* wurtzite Al$_{0.67}$Sc$_{0.33}$N(0001) capacitor with short-circuited Mo(110) electrodes, 8 cation planes thick, ordered alloy with zigzag chains of the rarer cation, bcc Mo strained to fit the film, abrupt single-domain model, with Nb in place of the metal of the electrode's first plane at its top interface, polarized away from the top interface: LDA on r2SCAN+rVV10 geometries (remark: not checked against measurements) shift of the top interface's electron barrier from the unmodified interface's -0.32 eV
* a shorted capacitor of polar (Pca21) Hf0.5Zr0.5O2 (001) between W(110) electrodes, 8 cation planes thick, ordered alloy, bcc W strained to fit the film, abrupt single-domain model, polarization counted from cubic fluorite, with Mo in place of the metal of the electrode's first plane at its top interface, polarized away from the top interface: RPBE on r2SCAN+rVV10 geometries (remark: not checked against measurements) shift of the top interface's electron barrier from the unmodified interface's 0.07 eV